At the HSE06 ΔSCF level, an added F atom (bonded to 1 Ga at 2.12 Å, 1 Zn at 2.14 Å and 1 In at 2.20 Å; 3.5 Å into the amorphous InGaZnO4 from the interface) at an O vacancy with added F (charge +1; 3.5 Å into the amorphous InGaZnO4 from the interface) in a stack of amorphous SiO2 on amorphous InGaZnO4 (model 2) (remark: atoms' shifts narrowly missed their lab check; one small model of the interface) shows a XPS binding energy of F 1s from the valence-band edge of amorphous InGaZnO₄, with single-line calibration to experiment of 683.51 eV. According to RPBE ΔSCF on r2SCAN+rVV10 geometries, an F atom (in F2S; bonded to S; one of 2 alike) of reacted SF4 (split into F2S (on Co) and 2 × F (on Co)) on bare Co(0001) (coverage 1.19 per nm²) (remark: its lab check passed, but had no case like this; other products may be lower) has a binding energy of the F 1s photoemission line (zero at the Fermi level, calibrated using one measured line) of 684.37 eV. According to HSE06 ΔSCF on r2SCAN+rVV10 geometries, an F atom (in F4W; bonded to W, and to Hf of the surface; F-W 2.25 Å, F-surface Hf 2.06 Å) of the adsorbed product of the step WF5* → WF4* + F* (earlier: WF6 dissociates at its bond to F) on clean m-HfO₂(-111) (surface coverage 0.76 nm⁻²) (remark: its lab check passed, but had no case like this; the product may have lower forms) has a F 1s core-level binding energy (CLBE, from the surface's pre-adsorption vacuum level, aligned to one measured peak) of 690.03 eV. According to PBEsol ΔSCF on r2SCAN+rVV10 geometries, an F atom (in F5Mo; bonded to Mo; F-Mo 1.82 Å; one of 3 alike) of reacted MoF6 (split into F5Mo (on O and Sn) and F (on Sn)) on clean (110) face of SnO₂ in the rutile structure (surface coverage 0.78 nm⁻²) (remark: its lab check passed, but had no case like this; other products may be lower; less sure, as electrons probably drifted into a level that the hole pulls down) has a F 1s core-level binding energy (CLBE, from the surface's pre-adsorption vacuum level, aligned to one measured peak) of 691.74 eV. At the PBEsol ΔSCF on r2SCAN+rVV10 geometries level, an F atom (in ClF; bonded to Cl) of reacted ClF3 (split into ClF2 (on O and Zn) and F (on Zn)) on fluorinated wurtzite ZnO(10-10) slab, 11.9 F per nm² (surface coverage 0.75 nm⁻²) (remark: its lab check passed, but had no case like this; the surface is metastable, as it has a lower form; other products may be lower; less sure, as electrons probably drifted into a level that the hole pulls down) shows a F 1s core-level binding energy (CLBE, from the surface's pre-adsorption vacuum level, aligned to one measured peak) of 692.48 eV. According to r2SCAN ΔSCF on r2SCAN+rVV10 geometries, an F atom (bonded to P of the surface) of reacted ClF3 (split into Cl (on In and P), 2 × F (on In) and F (on P)) on pristine InP (110) facet (surface coverage 0.68 nm⁻²) (remark: its lab check passed, but had no case like this; other products may be lower) has a F 1s core-level binding energy (CLBE, from the surface's pre-adsorption vacuum level, aligned to one measured peak) of 691.25 eV. At the r2SCAN ΔSCF on r2SCAN+rVV10 geometries level, an F atom (in CF; bonded to C) of reacted CF2 (split into CF (on O and Zr) and F (on Zr)) on clean m-ZrO₂(-111) (surface coverage 0.75 nm⁻²) (remark: its lab check passed, but had no case like this; other products may be lower) shows a F 1s core-level binding energy (CLBE, from the surface's pre-adsorption vacuum level, aligned to one measured peak) of 691.98 eV. At the PBEsol ΔSCF on r2SCAN+rVV10 geometries level, an F atom (in F5Mo; bonded to Mo; accepting an H bond from O; one of 4 alike) of reacted MoF6 (split into F5MoO (with O from the slab, on In) and F (on In)) on hydroxylated cubic bixbyite In₂O₃(111) (3.4 bridging OH/nm²) (surface coverage 0.56 nm⁻²) (remark: its lab check passed, but had no case like this; other products may be lower; less sure, as electrons probably drifted into a level that the hole pulls down) shows a F 1s core-level binding energy (CLBE, from the surface's pre-adsorption vacuum level, aligned to one measured peak) of 689.91 eV. At the PBEsol ΔSCF on HSE06 geometries level, an added F atom (bonded to 3 Hf at 2.20 to 2.31 Å; 2.1 Å into the amorphous HfO2 from the interface) at an O vacancy with added 2 F (charge 0; 1.4 Å into the amorphous HfO2 from the interface) in a stack of all-amorphous HfO₂-on-InGa₃Zn₂O₈ stack (remark: atoms' shifts narrowly missed their lab check; one small model of the interface; includes a wider rearrangement of the stack) shows a core-level F 1s binding energy (on a scale that puts the mean O 1s line of the amorphous HfO2 at 531 eV, calibrated to one measured line of each element) of 686.27 eV. At the r2SCAN ΔSCF on r2SCAN+rVV10 geometries level, an F atom (bonded to C, and to La of the surface) of intact adsorbed hexafluoroacetylacetone (enol) on unfunctionalized (0001) face of hexagonal La₂O₃ (surface coverage 0.83 nm⁻²) (remark: its lab check passed, but had no case like this; a little less sure, as it converged slowly) shows a F 1s core-level binding energy (CLBE, from the surface's pre-adsorption vacuum level, aligned to one measured peak) of 692.81 eV. According to r2SCAN ΔSCF on r2SCAN+rVV10 geometries, an F atom (in C2F3O2; bonded to C; one of 2 alike) of the adsorbed product of the step OH* + CF3COOH → O2CCF3* + H2O on hydroxylated cubic bixbyite Y₂O₃(111) (3.1 bridging OH/nm²) (surface coverage 0.52 nm⁻²) (remark: its lab check passed, but had no case like this; the product may have lower forms) has a F 1s core-level binding energy (CLBE, from the surface's pre-adsorption vacuum level, aligned to one measured peak) of 693.23 eV. According to HSE06 ΔSCF, an added F atom (bonded to 1 Si at 1.57 Å; 1.5 Å into the amorphous SiO2 from the interface) at an O vacancy with added 2 F (charge 0; 0.1 Å into the amorphous SiO2 from the interface) in a stack of monoclinic HfO₂(001) film on an amorphous SiO₂ substrate (remark: atoms' shifts narrowly missed their lab check; one small model of the interface; atoms move off their sites) has a core-level F 1s binding energy (from the valence band maximum of monoclinic HfO2, calibrated to one measured line) of 683.26 eV. At the HSE06 ΔSCF on r2SCAN+rVV10 geometries level, an F atom (bonded to C, and to Mg of the surface) of intact adsorbed hexafluoroacetylacetone (enol) on pristine MgO (100) facet (surface coverage 0.71 nm⁻²) (remark: its lab check passed, but had no case like this; at best metastable, as a reacted form is lower; a bond of the surface opens) shows a F 1s core-level binding energy (CLBE, from the surface's pre-adsorption vacuum level, aligned to one measured peak) of 692.82 eV. According to r2SCAN ΔSCF on r2SCAN+rVV10 geometries, an F atom (in F3W; bonded to W, and to W of the surface; one of 2 alike) of the adsorbed product of the step WF4* → WF3* + F* (earlier: WF6 dissociates at its bond to F, then the fragment gives F to the face) on bare W(110) slab (surface coverage 0.88 nm⁻²) (remark: its lab check passed, but had no case like this; the product may have lower forms) has a binding energy of the F 1s photoemission line (zero at the Fermi level, calibrated using one measured line) of 684.62 eV. According to PBEsol ΔSCF on r2SCAN+rVV10 geometries, an F atom (in C4F6; bonded to C; F-C 1.30 Å) of reacted hexafluorobutadiene (rearranged) on clean anatase TiO₂(101) (surface coverage 0.86 nm⁻²) (remark: its lab check passed, but had no case like this; other products may be lower) has a F 1s core-level binding energy (CLBE, from the surface's pre-adsorption vacuum level, aligned to one measured peak) of 694.31 eV. According to r2SCAN ΔSCF on r2SCAN+rVV10 geometries, an F atom (bonded to Ta of the surface; one of 2 alike) of reacted CF2 (split into C (on N and Ta) and 2 × F (on Ta)) on distorted, bare (100) slab of cubic TaN (surface coverage 0.65 nm⁻²) (remark: its lab check passed, but had no case like this; the thin slab distorts; the surface is metastable, as it has a lower form; the slab is probably too thin, so it may be 0.4 eV off; other products may be lower) has a binding energy of the F 1s photoemission line (zero at the Fermi level, calibrated using one measured line) of 684.27 eV. At the HSE06 ΔSCF on r2SCAN+rVV10 geometries level, an F atom (bonded to Si of the surface) of reacted XeF2 (split into Xe (with no bond to the surface), F (on Ge) and F (on Si)) on Si0.5Ge0.5(100), with OH on each dimer's Si and H on its Ge, on alternate sides of the row (coverage 0.82 per nm²) (remark: its lab check passed, but had no case like this; one random arrangement of the alloy; other products may be lower) shows a F 1s core-level binding energy (CLBE, from the surface's pre-adsorption vacuum level, aligned to one measured peak) of 690.20 eV. At the PBEsol ΔSCF on r2SCAN+rVV10 geometries level, an F atom (in a molecule with no bond to the surface; bonded to Si; accepting an H bond from O) of intact adsorbed SiMe3F on amorphous SiO2 with 4.1 OH per nm² (coverage 0.69 per nm²) (remark: its lab check passed, but had no case like this; one small patch, and a learned potential made the glass; the surface is metastable, as it has a lower form) shows a F 1s core-level binding energy (CLBE, from the surface's pre-adsorption vacuum level, aligned to one measured peak) of 691.60 eV. According to PBEsol ΔSCF on HSE06 geometries, an added F atom (bonded to 1 Si at 1.62 Å; 0.3 Å into the amorphous SiO2 from the interface) at a Si dangling bond (backed by three Si, a centre of the Pb family) with added F (charge 0; 0.3 Å into the Si0.75Ge0.25 from the interface) in a stack of Si₀.₇₅Ge₀.₂₅(110)/SiO₂ heterostructure with the Si₀.₇₅Ge₀.₂₅ epitaxially strained to Si (remark: atoms' shifts narrowly missed their lab check; one small model of the interface) has a F 1s line position on the binding-energy scale (Si₀.₇₅Ge₀.₂₅ VBM at zero, calibrated to one measured line) of 685.48 eV. According to HSE06 ΔSCF on r2SCAN+rVV10 geometries, an F atom (bonded to C; one of 4 alike) of intact adsorbed hexafluoroacetylacetone (enol) on pristine AlN (10-10) facet (surface coverage 1.08 nm⁻²) (remark: its lab check passed, but had no case like this; at best metastable, as a reacted form is lower) has a F 1s core-level binding energy (CLBE, from the surface's pre-adsorption vacuum level, aligned to one measured peak) of 694.06 eV. According to r2SCAN ΔSCF on r2SCAN+rVV10 geometries, an F atom (bonded to Ta; one of 3 alike) of intact adsorbed TaF5 on Si-terminated bare CoSi₂(111) surface (outermost trilayer Si-Co-Si) (surface coverage 0.91 nm⁻²) (remark: its lab check passed, but had no case like this; partly dissociated, with a bond stretched by over 18%) has a binding energy of the F 1s photoemission line (zero at the Fermi level, calibrated using one measured line) of 684.92 eV. At the HSE06 ΔSCF on r2SCAN+rVV10 geometries level, an F atom (bonded to W; accepting 2 H bonds from O) of intact adsorbed WF6 on β-Si₃N₄(0001) slab terminated by 6.0 OH and 6.0 NH per square nanometer of surface (surface coverage 0.67 nm⁻²) (remark: its lab check passed, but had no case like this; the surface is metastable, as it has a lower form; a bond of the surface opens) shows a F 1s core-level binding energy (CLBE, from the surface's pre-adsorption vacuum level, aligned to one measured peak) of 690.28 eV. At the PBEsol ΔSCF on r2SCAN+rVV10 geometries level, an F atom (bonded to C, and to Mo of the surface; one of 2 alike) of intact adsorbed CF3 on bare Mo(110) slab (surface coverage 0.89 nm⁻²) (remark: its lab check passed, but had no case like this) shows a binding energy of the F 1s photoemission line (zero at the Fermi level, calibrated using one measured line) of 686.34 eV. At the PBEsol ΔSCF on HSE06 geometries level, an added F atom (bonded to 3 In at 2.20 to 2.27 Å; 6.8 Å into the amorphous In3GaZn2O8 from the other interface) at an O vacancy with added 2 F (charge 0; 6.6 Å into the amorphous In3GaZn2O8 from the interface) in a stack of all-amorphous Al₂O₃-on-In₃GaZn₂O₈ stack (remark: atoms' shifts narrowly missed their lab check; one small model of the interface; includes a wider rearrangement of the stack) shows a XPS binding energy of F 1s from the valence-band edge of amorphous In₃GaZn₂O₈, with single-line calibration to experiment of 683.30 eV. According to HSE06 ΔSCF on r2SCAN+rVV10 geometries, an F atom (in F4W; bonded to W; one of 2 alike) of the adsorbed product of the step WF5* → WF4* + F* (earlier: WF6 dissociates at its bond to F) on bare alpha-Al₂O₃ (0001) (surface coverage 0.73 nm⁻²) (remark: its lab check passed, but had no case like this; the product may have lower forms; less sure, as electrons probably drifted into a level that the hole pulls down) has a F 1s core-level binding energy (CLBE, from the surface's pre-adsorption vacuum level, aligned to one measured peak) of 690.36 eV. At the HSE06 ΔSCF on r2SCAN+rVV10 geometries level, an F atom (in C4F5; bonded to C; F-C 1.31 Å; one of 4 alike) of reacted hexafluorobutadiene (split into C4F5 (on Si) and F (on Si)) on F-covered Si(100)-p(2×1) with all dimers doubly occupied (one F per dimer Si) (surface coverage 0.85 nm⁻²) (remark: its lab check passed, but had no case like this; other products may be lower) shows a F 1s core-level binding energy (CLBE, from the surface's pre-adsorption vacuum level, aligned to one measured peak) of 693.93 eV. At the r2SCAN ΔSCF on HSE06 geometries level, an added F atom (bonded to 1 Al at 1.73 Å and 1 In at 2.30 Å with an angle of 117°; 2.3 Å into the amorphous Al2O3 from the interface) at an O vacancy with added F (charge +1; 2.3 Å into the amorphous Al2O3 from the interface) in a stack of all-amorphous Al₂O₃-on-InGaZnO₄ stack (remark: atoms' shifts narrowly missed their lab check; one small model of the interface) shows a core-level F 1s binding energy (on a scale that puts the mean O 1s line of the amorphous Al2O3 at 531 eV, calibrated to one measured line of each element) of 686.04 eV. At the r2SCAN ΔSCF on r2SCAN+rVV10 geometries level, an F atom (bonded to Mo, and to Al of the surface; one of 3 alike) of intact adsorbed MoF6 on bare Al(111) (coverage 0.91 per nm²) (remark: its lab check passed, but had no case like this; at best metastable, as a reacted form is lower) shows a binding energy of the F 1s photoemission line (zero at the Fermi level, calibrated using one measured line) of 685.31 eV. According to PBEsol ΔSCF on r2SCAN+rVV10 geometries, an F atom (bonded to 3 Ta of the surface; one of 2 alike) of reacted XeF2 (split into Xe (with no bond to the surface) and 2 × F (on Ta)) on bare Ta(110) slab (surface coverage 0.81 nm⁻²) (remark: its lab check passed, but had no case like this; other products may be lower) has a binding energy of the F 1s photoemission line (zero at the Fermi level, calibrated using one measured line) of 685.44 eV.